First-principles data

## In2Al2As3P (Pmm2)
r2SCAN results
density: 4.509 g/cc
average nearest-neighbour interatomic distance: 2.485 Å
cell length a: 4.115 Å
lattice parameter b: 4.128 Å
unit cell dimension c: 11.69 Å
mean P-site bond distance (CN = 4): 2.487 Å

## zirconium nickel antimonide (Zr2NiSb) (Amm2)
MACE-MPA-0 (machine-learned potential) results
average volume per atom: 20 Å3/atom

## Y4AsBiSb2 (Cmmm), biaxially strained by -2.4% in the (001) plane
HSE06 results
frequency of the lowest Γ-point optical mode (negative values denote imaginary frequencies): 64.41 cm-1

## BaPbHgO2Br2 (Cm)
PBEsol results
formation energy per atom: -1.5 eV/atom

## ZnTiPt6 intermetallic (P4/mmm)
PBEsol results
elastic tensor component C33: 360.1 GPa
elastic tensor component C44: 128.4 GPa
Voigt-Reuss-Hill Poisson ratio ν_VRH: 0.319
isotropic aggregate V_P: 4.677 km s⁻¹
aggregate shear-wave velocity V_S: 2.413 km s⁻¹
Debye temperature derived from elastic moduli: 328.8 K

## MgHfAgZn intermetallic (F-43m)
BEEF-vdW results
average volume per atom: 19 Å3/atom

## InGa5Sb6 (R3), -2% biaxial strain in the (0001) plane
rMS-RPBEl results
strain energy: 8.825 meV/atom
average of the two in-plane principal stresses (tension taken as positive): -2.444 GPa

## cubic niobium stannide, -1.6% [001] uniaxial strain
LDA results
density of states within about 0.2 eV of the Fermi energy: 1.349 states/eV per atom